Simulation summary

Q: What does r²SCAN+rVV10 give for the band of the antisymmetric Si-Cl stretch of Cl bonded to Si (one mode per cell) at the reacting site after the step SiCl2(g) → SiCl2* (at the two atoms of one dimer (bare Ge and bare Ge)) on otherwise H-covered Si(001)-2×1 (2.4 nm² cell) (remark: not checked against measurements; this method's intensities are noisy on Si and Ge, and weak ones by twofold or more; the product may have lower forms)?
A: The infrared intensity (per cell, field normal to the surface) is 0.0 km/mol.

Q: What does r²SCAN+rVV10 give for the band of the N-H stretch of weakly hydrogen-bonded NH bonded to two Si (one mode per cell) at the reacting site before the step N-H* + SiMe2(NMe2)2 → N-SiMe2(NMe2)* + HNMe2 on NH2/NH-terminated β-Si3N4(0001) (6.0 NH2 nm⁻², 6.0 NH nm⁻²) (slab model with a cell area of 1.5 nm²) (remark: not checked against measurements)?
A: The infrared intensity (per cell, field normal to the surface) is 11 km/mol.

Q: What does r²SCAN+rVV10 give for the band of the O-H stretch of hydrogen-bonded OH bonded to Si (the 3rd highest in wavenumber of 3 such; one mode per cell) at the reacting site after the step O-H* + Hf(NEtMe)4 → O-Hf(NEtMe)3* + HNEtMe on amorphous SiO2 surface model (OH coverage = 4.1 nm⁻²) (slab model with a cell area of 1.5 nm²) (remark: not checked against measurements; one small patch, and a learned potential made the glass; the product may have lower forms)?
A: The infrared intensity (per cell, field normal to the surface) is 370 km/mol.

Task: estimate the DFT-PBEsol result for the band of the bend of OH bonded to two Al (the 3rd highest in wavenumber of 3 such; one mode per cell) at the reacting site before the step O-H* + SiCl4 → O-SiCl3* + HCl on surface-hydroxylated α-Al2O3(0001) with bridge-bonded OH at an areal density of 15.3 nm⁻² (slab model with a cell area of 1.4 nm²) (remark: not checked against measurements; less sure, as it couples to atoms that were held; rough, from few k-points).
Answer: infrared intensity (per cell, summed over both in-plane directions) 630 km/mol

Task: estimate the DFT-PBEsol result for the band of the bend of OH bonded to two Hf (the 3rd highest in wavenumber of 5 such; one mode per cell) at the reacting site after the step O-H* + HfBr4 → O-HfBr3* + HBr on hydroxylated (-111)-oriented monoclinic HfO2 surface with 2.3 × 10¹⁴ terminal and 2.3 × 10¹⁴ bridging OH per cm² (slab model with a cell area of 1.3 nm²) (remark: not checked against measurements; the product may have lower forms).
Answer: infrared intensity (per cell, field normal to the surface) 68 km/mol

Q: What does DFT-PBEsol give for the band of the bend of OH bonded to two Zr (the lower in wavenumber of 2 such; 3 modes per cell) on hydroxylated monoclinic ZrO2(-111) with terminal OH, bridging OH and H2O densities of 2.3, 2.3 and 2.3 nm⁻² respectively (slab model with a cell area of 1.3 nm²) (remark: not checked against measurements)?
A: The infrared intensity (per cell, field normal to the surface) is 110 km/mol.

Q: What does rev-vdW-DF2 give for the band of the Ge-S stretch of SH bonded to Ge (mixed with the motion of the slab's own bonds; 4 modes per cell) on SH/H-terminated Ge(100)-(2×1) (one of each per dimer, all SH on the same side of the dimer row) (slab model with a cell area of 1.3 nm²) (remark: not checked against measurements)?
A: The infrared intensity (per cell, field normal to the surface) is 18 km/mol.

Task: estimate the DFT-PBEsol result for the band of the rock of NH2 bonded to Al (mixed with the Al-N stretch of NH2 bonded to Al; motion of the slab's own bonds; 4 modes per cell) at the reacting site before the step N-H* + Hf(NEtMe)4 → N-Hf(NEtMe)3* + HNEtMe on AlN(10-10), with one NH2 on each top Al and one H on each top N (0.9 nm² cell) (remark: not checked against measurements; less sure, as it couples to atoms that were held).
Answer: infrared intensity (per cell, field normal to the surface) 59 km/mol